Calculated properties

According to HSEsol, trigonal HfMoTiN3 (P-3m1) has a mean density of states in a window of roughly ±0.4 eV centred on EF of 0.367 states/eV per atom.

At the r2SCAN+rVV10 level, Hf2SnPtS8 (P3m1) shows a formation energy of -1.22 eV atom⁻¹.